DFT results

| crystal | symmetry | functional | bulk modulus B [GPa] |
|---|---|---|---|
| SrBeC₂N₄ | Pnma | r2SCAN+rVV10 | 66 |
| molybdenum technetium silicide (Mo₃Tc₂Si₃) | I4/m | DFT-r2SCAN | 263 |
| SiB4O8 | C2 | DFT-r2SCAN | 151 |
| MnLa₂BaTeS₄ | I4/mcm | DFT-r2SCAN | 52 |
| barium uranium oxide (Ba₂U₃O₁₁) | Cm | r2SCAN+U | 75 |
| yttrium titanium nitride (YTiN₂) | R-3m | DFT-r2SCAN | 221 |
| MgAs2 | I4122 | r2SCAN+rVV10 | 44 |
| MgSiBO₃F₃ | R3 | r2SCAN+rVV10 | 150 |
| MgGaB6 | Cmce | r2SCAN+rVV10 | 155 |
| Zn₄BiSb₇O₁₆ | P1 | r2SCAN+rVV10 | 52 |
| CuSbTe₂ (copper antimony ditelluride) | P3m1 | DFT-r2SCAN | 54 |
| cesium potassium selenide (Cs₂K₂Se) | R-3m | DFT-r2SCAN | 6 |